First-principles data

According to r2SCAN+rVV10, a (110)-oriented surface of orthorhombic RuOsTe₄ in P2₁2₁2 has a surface energy σ of 1.40 J/m2.
At the r2SCAN+rVV10 level, a (201)-oriented surface of monoclinic CdBe₃S₄ in P2₁ shows a surface energy σ of 0.70 J/m2.
At the r2SCAN level, a (011)-oriented surface of orthorhombic Cs₂CaCl₄ in Pnma (remark: perhaps lowered by a distortion) shows a surface energy σ of 0.13 J/m2.
At the r2SCAN+U level, a (210)-oriented surface of cubic Cu₃Hf₂Ta₂O₁₂ in Pn3̄ (remark: may be polar) shows a surface energy σ of 1.66 J/m2.
According to r2SCAN+rVV10, a (0001)-oriented surface of rhombohedral In₃Se₄ in R3̄m has a surface energy σ of 0.14 J/m2.
At the r2SCAN level, a (100)-oriented surface of monoclinic TbFeSi₂ in P2₁/m shows a surface energy σ of 1.54 J/m2.
At the PBEsol level, a (112̄0)-oriented surface of hexagonal Zr₃Ir₃SiP₂ in P6̄2m shows a surface energy σ of 2.21 J/m2.
According to PBEsol, a (102)-oriented surface of orthorhombic YTi₃TaN₅ in Pmmn has a surface energy σ of 1.69 J/m2.
According to r2SCAN, a (101)-oriented surface of tetragonal Ni₄IrB₃ in I4/mcm (NSP calculation) (remark: perhaps lowered by a distortion) has a surface energy σ of 1.73 J/m2.
According to r2SCAN, a (101̄3)-oriented surface of hexagonal MgZrS₂ in P6₃/mmc has a surface energy σ of 1.22 J/m2.
According to r2SCAN, a (201)-oriented surface of orthorhombic Ca₇Cu₈NiO₁₆ in Pmm2 (remark: may be polar) has a surface energy σ of 1.19 J/m2.
At the r2SCAN level, the (10-10) surface of NdBN3H3 in P63/m shows a surface energy σ of 0.77 J/m2.
At the r2SCAN level, a (101̄3)-oriented surface of trigonal Ti₂BN in P3̄m1 shows a surface energy σ of 1.95 J/m2.
At the PBEsol level, a (111)-oriented surface of L12 TiAl₃ in Pm3̄m shows a surface energy σ of 1.13 J/m2.
According to r2SCAN, a (170)-oriented surface of orthorhombic WGaB in Cmcm has a surface energy σ of 1.68 J/m2.
According to r2SCAN, a (111)-oriented surface of cubic Sr₂Ru₂O₇ in Fd3̄m has a surface energy σ of 0.93 J/m2.
At the r2SCAN+rVV10 level, a (101)-oriented surface of tetragonal Pd₂Pt₅Bi in I4/mmm shows a surface energy σ of 1.59 J/m2.
At the r2SCAN level, a (211)-oriented surface of tetragonal TaW₂Pd in P4₂/mmc shows a surface energy σ of 2.72 J/m2.
At the r2SCAN+rVV10 level, the (100) surface of GeSi in Pnma shows a surface energy σ of 1.23 J/m2.
At the r2SCAN level, the (001) surface of ThGeO4 in I41/a shows a surface energy σ of 1.08 J/m2.
According to r2SCAN, a (102)-oriented surface of tetragonal LaCu₄P₃ in P4/nmm has a surface energy σ of 0.84 J/m2.
At the r2SCAN level, the (001) surface of Be2TeO5 in C2/c shows a surface energy σ of 0.92 J/m2.
At the r2SCAN level, a (310)-oriented surface of monoclinic PtGe₃O₈ in C2/c shows a surface energy σ of 1.52 J/m2.
At the r2SCAN level, a (001)-oriented surface of orthorhombic ZnAu₂O₄ in Fddd shows a surface energy σ of 0.77 J/m2.
According to r2SCAN+rVV10, a (100)-oriented surface of monoclinic GeTa₂O₆ in Cc has a surface energy σ of 0.55 J/m2.
According to r2SCAN+rVV10, a (001)-oriented surface of orthorhombic Sr₂HfSe₄ in Pbam has a surface energy σ of 0.65 J/m2.
According to r2SCAN, a (203̄)-oriented surface of monoclinic Ca₅Si₂O₈(O₂) in P2₁/c (remark: perhaps lowered by a distortion) has a surface energy σ of 1.09 J/m2.
According to r2SCAN, a (100)-oriented surface of tetragonal LaYPd₆ in P4/mmm has a surface energy σ of 1.50 J/m2.
At the r2SCAN+rVV10 level, a (213̄0)-oriented surface of trigonal Al₁₃AsP₁₀Se₃ in P3 (remark: may be polar) shows a surface energy σ of 1.03 J/m2.
At the r2SCAN+rVV10 level, the (031) surface of Rb2Co3Ga13 in Amm2 shows a surface energy σ of 1.05 J/m2.
According to r2SCAN, a (001)-oriented surface of T1-Mo₅Si₃ has a surface energy σ of 2.42 J/m2.
At the r2SCAN level, a (010)-oriented surface of monoclinic PbGeS₄ in P2₁/c shows a surface energy σ of 0.04 J/m2.